Crystal & System & Functional & Remark & Optical (vertical) defect level for charge -2 → -3, referenced to the valence band edge of In$_{0.5}$Ga$_{0.5}$As [eV] & Reorganisation energy released in charge state -3 after vertical charge transition from -2 [eV] & Optical (vertical) defect level for charge -3 → -2, referenced to the valence band edge of In$_{0.5}$Ga$_{0.5}$As [eV] & Reorganisation energy released in charge state -2 after vertical charge transition from -3 [eV] & 1D configuration coordinate offset ΔQ, charge states -2/-3 [amu^½ Å] \\
\hline
As vacancy near the Al$_{2}$O$_{3}$/cation-terminated In$_{0.5}$Ga$_{0.5}$As(001) interface & 4.9 Å into the In0.5Ga0.5As from interface 1, the upper cation-terminated (001) face of In0.5Ga0.5As against Al2O3, at a site bonded to 2 Ga + 2 In & HSE06 & one site in one model; one charge is only metastable; the defect moves or rebonds away from this site; includes a wider rearrangement of the stack; this method missed its lab check; includes rebonding & 1.45 & 0.34 & 0.84 & 0.27 & 7.6 \\